Computed values

At the r2SCAN+rVV10 level, a single Sn adatom at a B step (with a triangular microfacet) of Ag(111) (remark: the adatom is metastable, as it's lower once it enters or rearranges the surface) shows a distance to the nearest Ag atom (at the step's foot) of 2.83 Å, a Bader charge (at the step's foot) of 0.27 e and a magnitude of its Hirshfeld spin moment (at the step's foot) of 0.00 μB.